DFT results

monoclinic K2H2S3O11 (No. 5); r²SCAN+rVV10; theoretical density: 2.09 g/cc; decomposition energy ΔE_d (compound minus competing phases): 41 meV atom⁻¹; atomization energy per atom: 4.19 eV atom⁻¹
monoclinic manganese selenide (No. 8); r²SCAN+rVV10; net magnetic moment μ: 0.00 μB/atom
monoclinic Mn2AlOsO6 (No. 14); r²SCAN+U; volume: 10.0 Å^3/atom
monoclinic CaNi(TeO3)2 (No. 15); r²SCAN+U (remark: the magnetic order is undecided); net magnetic moment μ: 0.00 μB/atom
monoclinic Mn3O5 (No. 13), double counting: following, kelvin: 600; PBEsol+DMFT at 600 K; relative spectral weight of the magnetic ions at the poorer edge of that gap: 58 %
orthorhombic Ru8B7P (No. 25); r2SCAN meta-GGA; heat of formation: -0.36 eV atom⁻¹
8H hexagonal perovskite Ba2CrTaO6; r²SCAN+U; highest magnetic moment on any atom: 2.35 μ_B; μ_0M: 0.00 T; FM stabilisation energy against the most favourable competing order: -57 meV per magnetic atom
cubic germanium tetraiodide (No. 217); HSE06 hybrid DFT; calculated E_gap: 2.16 eV
monoclinic Rb2MnTiCl6 (No. 12); r²SCAN+U+rVV10 (remark: the magnetic order is undecided); net magnetic moment μ: 0.00 μB/atom
triclinic Na2Zn(C2O4)2 (No. 2); HSE06 hybrid DFT; calculated direct band gap: 5.16 eV; theoretical density: 2.35 g/cc
Hg2Mo2O7 (P-1); r²SCANh; calculated E_gap: 3.21 eV
cubic calcium metasilicate perovskite (No. 221); r2SCAN meta-GGA; theoretical density: 4.24 g/cc; decomposition energy ΔE_d (compound minus competing phases): 195 meV atom⁻¹; atomization energy per atom: 6.14 eV atom⁻¹ [lab value: density 4.25 g/cm³ (perovskite)]
BeAl2Te4 (I-4); r²SCAN+rVV10; volume: 28.7 Å^3/atom
cubic Rh2VGa (No. 225); r2SCAN meta-GGA; theoretical density: 9.88 g/cc; atomization energy per atom: 5.18 eV atom⁻¹; electronic density of states at the Fermi level N(E_F): 0.805 per eV per atom
orthorhombic TbNiGe3 (No. 65); r2SCAN meta-GGA; incompressibility: 108 GPa
ScCrN2 (Fmmm); a study of an altermagnet's splitting in HSE06 (with r²SCAN+rVV10's k-mesh correction) (remark: from a coarse k-mesh); average altermagnetic spin splitting (HSE06): 0.058 eV
LaCu3Fe4O12 (Im-3); r²SCAN linear response; width of the magnon spectrum calculated by linear response: 92 meV; θ_CW (linear response): -806 K; magnon velocity from linear response: 29.2 km s⁻¹
trigonal Sr2SnI6 (No. 164); r²SCAN+rVV10; heat of formation: -1.45 eV atom⁻¹
orthorhombic GdPS (No. 62); DFT (PBE); heat of formation: -1.58 eV atom⁻¹
tetragonal thallium monosulfide (No. 140); r2SCAN meta-GGA; theoretical density: 7.34 g/cc; decomposition energy ΔE_d (compound minus competing phases): 11 meV atom⁻¹; atomization energy per atom: 2.84 eV atom⁻¹ [lab value: density 7.61 g/cm³ (tetragonal)]
Mg2TaN3 (C2/m); r2SCAN meta-GGA; r2SCAN-calculated ε_inf: 7.26
RbMn4AsSe3 (Amm2); r2SCAN meta-GGA; highest magnetic moment on any atom: 4.03 μ_B; μ_0M: 0.00 T; FM stabilisation energy against the most favourable competing order: -422 meV per magnetic atom
Cs5PdP2 (Cmcm); r2SCAN meta-GGA; net magnetic moment μ: 0.00 μB/atom
monoclinic ytterbium niobate; DFT (PBE); volume: 12.3 Å^3/atom
Ba2TaIrSe6 (P-3m1); DFT (PBEsol); net magnetic moment μ: 0.00 μB/atom
rhombohedral TlLuO2 (No. 166); HSE06+D3; calculated E_gap: 1.96 eV
rhombohedral LiFe3O6 (No. 146); r2SCAN meta-GGA; calculated E_gap: 0.62 eV
tetragonal BaMnGe (No. 129); r2SCAN meta-GGA; theoretical density: 5.45 g/cc; decomposition energy ΔE_d (compound minus competing phases): -52 meV atom⁻¹; atomization energy per atom: 3.59 eV atom⁻¹; electronic density of states at the Fermi level N(E_F): 0.10 per eV per atom
tetragonal sodium thioantimonate (No. 121); r²SCAN+rVV10; calculated E_gap: 2.55 eV
orthorhombic SrCa2F6 (No. 71); DD-RSH-CAM with spin-orbit coupling; calculated E_gap: 13.22 eV
rhombohedral TlMn3GaO8 (No. 166); HSE06 hybrid DFT; calculated direct band gap: 3.01 eV
tetragonal LiYCu2O4 (No. 88); r2SCAN meta-GGA; net magnetic moment μ: 0.00 μB/atom